{"formula": "monoclinic Cu3Se4", "sg": "C2/m, No. 12", "xc": "r²SCAN", "interband ε2 (3 eV)": 6.4, "interband ε2 (5 eV)": 5.9}